Calculated properties

r2SCAN + SOC run on CsBSe3 (Cc) finished: magnitude of the valence-band spin splitting = 9 meV, spin splitting of the conduction band = 44 meV